Calculated properties

formula; space group; system; method; electrical resistivity at 300 K [μΩ·cm]
HfTiMoNi; P4mm, No. 99; -; r2SCAN meta-GGA; 26.8
LaYPtCu; Amm2, No. 38; cell parameters taken from LaYPtPd; GGA-PBEsol; 33.2